Relaxed structures from a DFT study of interstitial Mn in Ga3AlP4 (P-43m)

They can include metastable forms and reference structures, such as a clean host or a free molecule. Learned potentials proposed many of the starting structures, and made any amorphous part.

A periodic cell (Al6Ga18MnP24, charge +2, net moment 5 μB), relaxed in DD-RSH-CAM:
49
Lattice="-5.4595 -5.4595 5.4595 -5.4595 5.4595 5.4595 -5.4595 0 -10.9189" pbc="T T T"
P -6.818 1.317 -6.848
Ga -8.2 -2.628 -5.476
Al -5.461 -0.009 -5.458
Ga -8.199 2.607 -5.475
P -9.617 -4.075 -4.073
P -6.809 -1.365 -4.096
P -9.577 1.316 -4.097
P -4.096 1.349 -4.123
Ga -10.868 2.789 -2.812
Ga -10.989 -2.671 -2.678
Ga -8.176 -0.013 -2.738
Ga -2.757 -0.025 -2.746
Ga -5.396 2.645 -2.671
P -9.527 -1.384 -1.376
P -4.114 -1.371 -1.374
P -6.838 1.343 -1.36
P -12.239 1.385 -1.415
P -9.57 4.073 -1.346
Ga -8.176 -2.745 0.004
Mn -13.657 -0.012 -0.015
Al -10.811 -0.006 -0.006
Al -5.47 -0.022 -0.014
Al -0.127 -0.005 -0.022
Ga -8.181 2.714 0
P -6.823 -1.372 1.348
P -1.411 -1.383 1.348
P -4.1 1.34 1.331
P -6.835 4.101 1.348
P -12.24 -1.413 1.383
P -9.537 1.362 1.372
Ga -5.54 2.644 2.641
Ga -5.484 -2.742 2.711
Ga -8.181 -0.024 2.716
Ga -2.761 -0.011 2.709
Ga -10.913 2.719 2.72
Ga -13.648 -0.008 2.83
P -4.158 4.047 4.048
P -6.862 -4.098 4.059
P -9.561 -1.358 4.084
P -4.131 -1.363 4.066
P -6.841 1.347 4.094
P -12.262 1.367 4.1
Ga -8.217 -2.746 5.43
Al -10.928 -0.023 5.446
Al -5.477 -0.008 5.431
Ga -8.219 2.714 5.425
P -6.828 -1.385 6.776
P -9.593 1.368 6.79
Ga -8.21 -0.007 8.06

A periodic cell (Al6Ga18MnP24, charge +1, net moment 4 μB), relaxed in DD-RSH-CAM:
49
Lattice="-5.4595 -5.4595 5.4595 -5.4595 5.4595 5.4595 -5.4595 0 -10.9189" pbc="T T T"
P -6.809 1.314 -6.838
Ga -8.187 -2.661 -5.461
Ga -8.189 2.587 -5.461
Al -5.444 0.002 -5.448
P -9.612 -4.07 -4.055
P -6.804 -1.352 -4.091
P -9.567 1.312 -4.082
Ga -10.857 2.773 -2.791
Ga -10.977 -2.686 -2.671
Ga -5.447 -2.715 -2.728
Ga -8.168 -0.003 -2.717
Ga -2.738 -0.008 -2.73
Ga -5.391 2.678 -2.672
P -6.796 -4.073 -1.352
P -9.536 -1.372 -1.363
P -4.096 -1.353 -1.36
P -12.221 1.391 -1.407
P -6.819 1.357 -1.352
P -9.554 4.088 -1.343
Ga -8.177 -2.726 0.009
Mn -13.644 -0.009 -0.003
Al -10.82 0.019 0.014
Al -5.457 -0.009 -0.002
Al -0.094 0.018 -0.016
Ga -8.172 2.729 0.004
P -4.092 1.356 1.345
P -9.541 -4.1 1.351
P -12.244 -1.42 1.38
P -6.818 -1.353 1.356
P -1.378 -1.372 1.36
P -9.532 1.386 1.385
P -6.827 4.121 1.352
Ga -5.466 -2.714 2.722
Ga -8.176 -0.008 2.726
Ga -2.745 -0.003 2.713
Ga -5.52 2.677 2.665
Ga -13.636 0.02 2.82
P -6.838 -4.075 4.069
P -4.11 -1.352 4.087
P -9.547 -1.337 4.106
P -6.829 1.361 4.102
P -4.129 4.041 4.076
Ga -8.199 -2.731 5.448
Al -5.47 0.003 5.444
Ga -8.194 2.733 5.444
Al -10.917 0 5.458
P -6.819 -1.373 6.798
P -9.575 1.387 6.805
Ga -8.196 0.02 8.093

A periodic cell (Al6Ga18MnP24, net moment 3 μB), relaxed in DD-RSH-CAM:
49
Lattice="-5.4595 -5.4595 5.4595 -5.4595 5.4595 5.4595 -5.4595 0 -10.9189" pbc="T T T"
P -6.81 1.323 -6.838
Ga -8.184 -2.622 -5.465
Al -5.449 0 -5.457
Ga -8.186 2.616 -5.462
P -9.605 -4.063 -4.064
P -6.797 -1.342 -4.085
P -9.562 1.322 -4.082
P -4.084 1.354 -4.109
Ga -10.865 2.782 -2.787
Ga -10.967 -2.679 -2.678
Ga -8.175 -0.008 -2.717
Ga -2.729 -0.009 -2.736
Ga -5.395 2.674 -2.677
P -9.537 -1.373 -1.356
P -4.101 -1.354 -1.37
P -12.227 1.401 -1.402
P -6.817 1.353 -1.353
P -6.799 -4.076 -1.343
P -9.554 4.089 -1.344
Ga -8.175 -2.726 0.016
Mn -13.641 0.001 -0.006
Al -10.828 0.004 0.008
Al -5.459 -0.011 -0.003
Al -0.092 0.006 -0.01
Ga -8.175 2.724 0
P -4.096 1.352 1.345
P -6.822 4.109 1.345
P -12.234 -1.408 1.394
P -6.813 -1.355 1.367
P -9.536 1.379 1.378
Ga -5.462 -2.727 2.726
Ga -8.184 -0.007 2.73
Ga -2.739 -0.006 2.714
Ga -10.91 2.733 2.729
Ga -5.514 2.674 2.669
Ga -13.633 0.004 2.823
P -6.84 -4.081 4.076
P -9.55 -1.349 4.109
P -4.116 -1.341 4.08
P -6.825 1.352 4.103
P -4.148 4.053 4.07
Ga -8.196 2.732 5.435
Ga -8.197 -2.733 5.454
Al -10.915 0.001 5.459
Al -5.464 0 5.455
P -6.82 -1.369 6.802
P -9.571 1.386 6.8
P -6.84 4.086 6.813
Ga -8.2 0.005 8.095

A periodic cell (Al6Ga18MnP24, charge -1, net moment 2 μB), relaxed in DD-RSH-CAM:
49
Lattice="-5.4595 -5.4595 5.4595 -5.4595 5.4595 5.4595 -5.4595 0 -10.9189" pbc="T T T"
P -6.815 1.349 -6.833
Ga -8.187 -2.688 -5.459
Al -10.905 0.004 -5.464
Al -5.468 0.003 -5.457
Ga -8.185 2.659 -5.461
P -6.815 -1.353 -4.095
P -9.559 1.351 -4.089
P -4.086 1.353 -4.116
P -9.625 -4.094 -4.039
Ga -10.883 2.786 -2.771
Ga -10.952 -2.672 -2.688
Ga -8.18 0 -2.731
Ga -2.727 -0.007 -2.743
Ga -5.414 2.676 -2.696
P -9.531 -1.359 -1.357
P -4.104 -1.353 -1.377
P -12.212 1.363 -1.428
P -6.818 1.354 -1.351
P -6.802 -4.082 -1.343
P -9.565 4.096 -1.333
Ga -8.172 -2.721 0.01
Mn -13.642 0.011 -0.005
Al -10.845 0.005 0.005
Al -5.455 -0.008 -0.001
Al -0.071 0.002 -0.003
Ga -8.187 2.722 0.004
P -4.092 1.354 1.349
P -6.818 4.098 1.348
P -12.229 -1.383 1.406
P -6.807 -1.354 1.373
P -1.385 -1.366 1.355
P -9.539 1.37 1.383
Ga -5.451 -2.731 2.734
Ga -8.185 -0.007 2.736
Ga -2.733 -0.003 2.726
Ga -10.921 2.729 2.723
Ga -5.496 2.677 2.691
Ga -13.642 0.001 2.818
P -6.832 -4.093 4.074
P -9.554 -1.359 4.108
P -4.099 -1.353 4.094
P -6.825 1.351 4.109
P -4.142 4.083 4.051
Ga -8.186 -2.737 5.448
Ga -8.2 2.735 5.442
Al -10.919 -0.002 5.456
P -6.808 -1.366 6.787
P -9.575 1.378 6.795
Ga -8.19 0.001 8.087

A periodic cell (Al6Ga18MnP24, charge -3, net moment 2 μB), relaxed in DD-RSH-CAM:
49
Lattice="-5.4595 -5.4595 5.4595 -5.4595 5.4595 5.4595 -5.4595 0 -10.9189" pbc="T T T"
Ga -8.172 0.001 -8.185
P -6.821 1.375 -6.818
Ga -8.18 -2.63 -5.464
Al -10.898 0.008 -5.454
Al -5.475 0.011 -5.463
Ga -8.183 2.751 -5.461
P -9.604 -4.056 -4.054
P -6.801 -1.33 -4.079
P -4.078 1.337 -4.101
P -9.549 1.375 -4.104
Ga -10.882 2.816 -2.782
Ga -10.944 -2.647 -2.683
Ga -8.2 0.003 -2.736
Ga -2.714 -0.023 -2.737
Ga -5.437 2.64 -2.686
P -4.105 -1.381 -1.375
P -12.228 1.413 -1.43
P -9.536 -1.338 -1.335
P -6.831 1.331 -1.328
P -9.568 4.114 -1.331
Ga -8.181 -2.735 0.008
Mn -13.638 0.029 -0.007
Al -10.911 -0.009 -0.007
Al -5.458 -0.028 0
Al -0.015 -0.01 0.003
Ga -8.206 2.711 0.007
P -1.382 -1.344 1.334
P -4.085 1.331 1.331
P -6.815 4.062 1.347
P -6.81 -1.382 1.372
P -9.56 1.345 1.37
P -12.2 -1.365 1.461
Ga -5.451 -2.75 2.736
Ga -8.199 -0.021 2.731
Ga -5.477 2.645 2.688
Ga -10.922 2.707 2.722
Ga -13.653 -0.006 2.795
P -4.165 4.108 3.997
P -6.818 -4.113 4.086
P -9.558 -1.394 4.109
P -4.112 -1.331 4.081
P -6.832 1.334 4.103
P -12.266 1.363 4.12
Ga -8.171 -2.75 5.448
Ga -8.193 2.723 5.445
Al -10.919 -0.019 5.457
P -6.803 -1.354 6.786
P -9.573 1.366 6.792
Ga -8.173 0 8.104

A periodic cell (Al6Ga18MnP24, charge -3, net moment 4 μB), relaxed in DD-RSH-CAM with forces of up to 0.11 eV/Å left:
49
Lattice="-5.4595 -5.4595 5.4595 -5.4595 5.4595 5.4595 -5.4595 0 -10.9189" pbc="T T T"
P -6.806 1.35 -6.83
Ga -8.182 -2.669 -5.463
Al -5.465 0.001 -5.453
Ga -8.179 2.684 -5.463
P -9.612 -4.087 -4.058
P -6.812 -1.354 -4.088
P -4.078 1.343 -4.115
P -9.564 1.356 -4.097
Ga -10.882 2.79 -2.776
Ga -10.946 -2.667 -2.685
Ga -8.19 0.003 -2.731
Ga -2.722 -0.017 -2.74
Ga -5.417 2.646 -2.685
P -4.104 -1.346 -1.369
P -12.226 1.374 -1.417
P -6.795 -4.076 -1.332
P -9.541 -1.349 -1.343
P -6.833 1.344 -1.337
P -9.561 4.104 -1.341
Ga -8.173 -2.718 0.016
Mn -13.643 -0.016 -0.004
Al -10.869 0.003 0.027
Al -5.458 -0.012 0
Al -0.059 0.004 -0.027
Ga -8.187 2.73 0.014
P -1.375 -1.359 1.341
P -4.08 1.344 1.334
P -12.208 -1.388 1.437
P -6.812 -1.346 1.368
P -9.542 1.372 1.385
P -6.814 4.095 1.357
Ga -5.459 -2.727 2.723
Ga -8.193 -0.016 2.736
Ga -2.723 -0.001 2.725
Ga -10.912 2.73 2.732
Ga -5.491 2.651 2.682
Ga -13.622 0.005 2.812
P -4.164 4.08 4.029
P -6.832 -4.087 4.069
P -9.563 -1.363 4.103
P -4.1 -1.354 4.086
P -6.834 1.345 4.11
Ga -8.187 -2.729 5.439
Al -5.447 0.004 5.449
Ga -8.204 2.738 5.437
Al -10.919 -0.015 5.459
P -6.806 -1.36 6.792
P -9.58 1.381 6.789
Ga -8.204 -0.001 8.095

A periodic cell (Al6Ga18MnP24, charge -2, net moment 1 μB), relaxed in DD-RSH-CAM:
49
Lattice="-5.4595 -5.4595 5.4595 -5.4595 5.4595 5.4595 -5.4595 0 -10.9189" pbc="T T T"
Ga -8.178 0.001 -8.189
P -6.827 1.372 -6.816
Ga -8.183 -2.652 -5.462
Al -10.902 0.007 -5.458
Al -5.473 0.009 -5.462
Ga -8.188 2.744 -5.46
P -9.604 -4.078 -4.053
P -6.806 -1.337 -4.085
P -4.082 1.34 -4.108
P -9.549 1.371 -4.102
Ga -10.888 2.787 -2.771
Ga -10.942 -2.677 -2.689
Ga -8.195 0.004 -2.732
Ga -2.718 -0.022 -2.737
Ga -5.434 2.661 -2.696
P -4.108 -1.37 -1.378
P -12.231 1.39 -1.422
P -6.809 -4.092 -1.336
P -9.537 -1.35 -1.346
P -6.826 1.339 -1.339
P -9.569 4.1 -1.331
Ga -8.181 -2.724 0.009
Mn -13.64 0.02 -0.006
Al -10.891 -0.01 -0.001
Al -5.457 -0.026 -0.001
Al -0.031 -0.011 -0.005
Ga -8.201 2.717 0.005
P -1.378 -1.354 1.344
P -4.086 1.339 1.337
P -6.819 4.077 1.349
P -6.807 -1.372 1.375
P -9.555 1.352 1.371
P -12.202 -1.356 1.458
Ga -5.446 -2.743 2.736
Ga -8.195 -0.021 2.732
Ga -10.926 2.715 2.72
Ga -5.477 2.663 2.693
Ga -13.649 -0.008 2.809
P -6.82 -4.106 4.083
P -9.556 -1.377 4.109
P -4.107 -1.339 4.085
P -6.829 1.339 4.105
Ga -8.174 -2.741 5.447
Ga -8.192 2.736 5.444
Al -10.919 -0.016 5.459
P -6.801 -1.365 6.786
P -9.567 1.371 6.789
Ga -8.178 -0.002 8.094
P -9.624 -1.345 9.455

A periodic cell (Al6Ga18MnP24, charge -2, net moment 5 μB), relaxed in DD-RSH-CAM:
49
Lattice="-5.4595 -5.4595 5.4595 -5.4595 5.4595 5.4595 -5.4595 0 -10.9189" pbc="T T T"
P -6.81 1.322 -6.84
Ga -8.185 -2.623 -5.463
Al -5.449 0.003 -5.457
Ga -8.185 2.61 -5.463
P -9.606 -4.049 -4.064
P -6.798 -1.338 -4.086
P -9.563 1.321 -4.082
P -4.08 1.347 -4.107
Ga -10.863 2.787 -2.789
Ga -10.968 -2.671 -2.674
Ga -5.452 -2.722 -2.73
Ga -8.179 -0.007 -2.714
Ga -2.72 -0.013 -2.734
Ga -5.4 2.659 -2.674
P -4.099 -1.351 -1.369
P -12.226 1.41 -1.402
P -6.798 -4.076 -1.343
P -9.541 -1.368 -1.346
P -6.822 1.348 -1.343
P -9.554 4.096 -1.343
Ga -8.176 -2.726 0.016
Mn -13.644 -0.003 -0.002
Al -10.84 0.005 0.011
Al -5.456 -0.012 -0.002
Al -0.076 0.007 -0.013
Ga -8.179 2.728 0.005
P -4.089 1.347 1.337
P -6.817 4.105 1.349
P -12.227 -1.415 1.394
P -6.815 -1.351 1.364
P -9.545 1.378 1.377
Ga -5.461 -2.721 2.725
Ga -8.191 -0.011 2.728
Ga -2.734 -0.008 2.709
Ga -5.508 2.659 2.667
Ga -13.631 0.005 2.814
P -6.828 -4.081 4.078
P -9.557 -1.351 4.108
P -4.116 -1.337 4.083
P -6.832 1.349 4.102
P -4.148 4.047 4.065
Ga -8.194 -2.73 5.447
Ga -8.195 2.734 5.436
Al -10.917 -0.004 5.459
Al -5.467 0.003 5.455
P -6.82 -1.365 6.8
P -9.575 1.386 6.799
P -6.833 4.091 6.804
Ga -8.202 0.005 8.098

A periodic cell (Al6Ga18MnP24, charge +4, net moment 3 μB), relaxed in DD-RSH-CAM with forces of up to 0.10 eV/Å left:
49
Lattice="-5.4595 -5.4595 5.4595 -5.4595 5.4595 5.4595 -5.4595 0 -10.9189" pbc="T T T"
P -6.822 1.312 -6.845
Ga -8.183 -2.613 -5.484
Al -5.456 -0.01 -5.455
Ga -8.193 2.592 -5.464
P -9.622 -4.09 -4.075
P -6.808 -1.359 -4.084
P -9.581 1.306 -4.088
Ga -2.753 -0.034 -2.756
Ga -10.856 2.792 -2.815
Ga -10.981 -2.678 -2.683
Ga -8.169 -0.017 -2.723
Ga -5.384 2.644 -2.675
P -6.804 -4.081 -1.362
P -9.526 -1.393 -1.375
P -4.116 -1.35 -1.378
P -12.242 1.383 -1.399
P -6.835 1.359 -1.369
P -9.574 4.069 -1.334
Ga -8.172 -2.75 0.006
Mn -13.657 -0.009 -0.015
Al -10.79 -0.013 -0.001
Al -5.47 -0.019 -0.018
Al -0.146 -0.017 -0.03
Ga -8.175 2.707 -0.003
P -9.55 -4.105 1.335
P -6.825 -1.352 1.342
P -4.109 1.35 1.335
P -6.833 4.114 1.34
P -12.244 -1.408 1.39
P -1.426 -1.401 1.361
P -9.534 1.376 1.373
Ga -5.545 2.652 2.635
Ga -5.495 -2.745 2.697
Ga -8.188 -0.033 2.71
Ga -2.765 -0.006 2.7
Ga -10.902 2.712 2.726
Ga -13.635 -0.02 2.845
P -6.866 -4.092 4.056
P -4.14 -1.362 4.068
P -9.561 -1.348 4.084
P -6.843 1.351 4.094
P -4.165 4.043 4.061
Ga -8.219 -2.748 5.428
Al -10.927 -0.023 5.436
Al -5.485 -0.01 5.433
Ga -8.225 2.714 5.407
P -6.833 -1.398 6.779
P -9.595 1.373 6.792
Ga -8.204 -0.004 8.044

A periodic cell (Al6Ga18MnP24, charge +5, net moment 4 μB), relaxed in DD-RSH-CAM:
49
Lattice="-5.4595 -5.4595 5.4595 -5.4595 5.4595 5.4595 -5.4595 0 -10.9189" pbc="T T T"
P -6.816 1.324 -6.836
Ga -8.172 -2.61 -5.474
Ga -8.183 2.602 -5.453
Al -5.447 -0.004 -5.444
P -9.614 -4.078 -4.067
P -6.8 -1.34 -4.072
P -9.566 1.317 -4.076
Ga -10.846 2.787 -2.807
Ga -10.968 -2.685 -2.668
Ga -8.155 -0.012 -2.704
Ga -2.74 -0.024 -2.748
Ga -5.372 2.66 -2.664
P -9.523 -1.379 -1.362
P -4.1 -1.33 -1.363
P -12.231 1.396 -1.385
P -6.825 1.379 -1.354
P -6.794 -4.066 -1.348
P -9.57 4.082 -1.328
Ga -8.152 -2.742 0.025
Mn -13.646 0 -0.003
Al -10.778 -0.002 0.02
Al -5.454 -0.004 -0.004
Al -0.136 -0.013 -0.031
Ga -8.159 2.721 0.013
P -9.543 -4.087 1.345
P -4.09 1.37 1.347
P -6.822 4.133 1.349
P -12.233 -1.393 1.405
P -1.408 -1.384 1.375
P -6.815 -1.332 1.353
P -9.522 1.399 1.39
Ga -5.528 2.663 2.644
Ga -5.474 -2.736 2.712
Ga -8.177 -0.021 2.722
Ga -2.757 -0.007 2.711
Ga -10.898 2.725 2.736
Ga -13.619 -0.013 2.858
P -6.853 -4.071 4.062
P -9.541 -1.327 4.105
P -4.129 -1.344 4.081
P -6.825 1.377 4.112
P -4.153 4.059 4.069
Ga -8.206 -2.743 5.435
Al -5.474 -0.008 5.444
Ga -8.222 2.721 5.414
Al -10.911 -0.006 5.452
P -6.815 -1.385 6.797
P -9.577 1.393 6.808
Ga -8.195 -0.002 8.053

A periodic cell (Al6Ga18MnP24, charge -1, net moment 4 μB), relaxed in DD-RSH-CAM:
49
Lattice="-5.4595 -5.4595 5.4595 -5.4595 5.4595 5.4595 -5.4595 0 -10.9189" pbc="T T T"
P -6.806 1.325 -6.843
Ga -8.184 -2.613 -5.465
Al -5.452 0 -5.463
Ga -8.184 2.628 -5.464
P -9.605 -4.05 -4.06
P -6.795 -1.336 -4.083
P -9.562 1.326 -4.083
P -4.081 1.348 -4.106
Ga -10.862 2.806 -2.793
Ga -10.967 -2.653 -2.673
Ga -8.183 -0.011 -2.719
Ga -2.72 -0.005 -2.738
Ga -5.399 2.652 -2.669
P -4.094 -1.357 -1.371
P -12.223 1.411 -1.41
P -6.796 -4.076 -1.345
P -9.537 -1.365 -1.344
P -6.823 1.345 -1.342
P -9.551 4.1 -1.346
Ga -8.174 -2.735 0.017
Mn -13.642 0.005 -0.006
Al -10.845 0.004 0.005
Al -5.457 -0.011 -0.003
Al -0.072 0.006 -0.007
Ga -8.178 2.721 0.002
P -1.379 -1.365 1.343
P -4.091 1.344 1.339
P -6.816 4.096 1.345
P -12.228 -1.413 1.397
P -6.818 -1.357 1.365
P -9.542 1.377 1.376
Ga -5.467 -2.728 2.724
Ga -8.191 -0.003 2.731
Ga -2.732 -0.012 2.716
Ga -10.906 2.731 2.731
Ga -5.512 2.652 2.663
Ga -13.632 0.004 2.81
P -6.833 -4.082 4.08
P -9.555 -1.362 4.108
P -4.121 -1.335 4.081
P -6.831 1.348 4.103
P -4.152 4.048 4.065
Ga -8.198 2.725 5.437
Ga -8.197 -2.738 5.452
Al -10.916 0 5.458
Al -5.463 0 5.462
P -6.825 -1.361 6.805
P -9.578 1.385 6.802
Ga -8.202 0.003 8.104

A periodic cell (Al6Ga18MnP24, net moment 5 μB), relaxed in DD-RSH-CAM:
49
Lattice="-5.4595 -5.4595 5.4595 -5.4595 5.4595 5.4595 -5.4595 0 -10.9189" pbc="T T T"
P -6.804 1.316 -6.841
Ga -8.187 -2.651 -5.462
Al -5.446 0 -5.455
Ga -8.187 2.598 -5.461
P -9.611 -4.061 -4.054
P -6.801 -1.347 -4.088
P -9.568 1.314 -4.081
Ga -10.854 2.795 -2.796
Ga -10.977 -2.663 -2.669
Ga -5.442 -2.714 -2.725
Ga -8.177 -0.009 -2.718
Ga -2.726 -0.004 -2.73
Ga -5.393 2.657 -2.668
P -6.794 -4.069 -1.351
P -9.537 -1.369 -1.351
P -4.093 -1.351 -1.362
P -12.22 1.4 -1.413
P -6.825 1.35 -1.347
P -9.547 4.095 -1.345
Ga -8.176 -2.732 0.014
Mn -13.642 -0.01 -0.006
Al -10.836 0.017 0.011
Al -5.458 -0.005 -0.003
Al -0.078 0.015 -0.012
Ga -8.171 2.726 0.007
P -1.378 -1.369 1.349
P -4.088 1.347 1.341
P -9.537 -4.108 1.353
P -12.237 -1.424 1.385
P -6.821 -1.35 1.357
P -9.54 1.387 1.382
P -6.819 4.11 1.352
Ga -5.471 -2.714 2.72
Ga -8.186 -0.003 2.726
Ga -2.736 -0.008 2.715
Ga -5.517 2.656 2.662
Ga -13.631 0.018 2.809
P -6.831 -4.073 4.074
P -9.554 -1.348 4.104
P -4.113 -1.347 4.085
P -6.834 1.352 4.103
P -4.137 4.038 4.073
Ga -8.202 -2.735 5.446
Ga -8.197 2.729 5.439
Al -10.917 0.003 5.458
Al -5.469 -0.001 5.453
P -6.827 -1.366 6.801
P -9.581 1.392 6.805
Ga -8.201 0.02 8.102
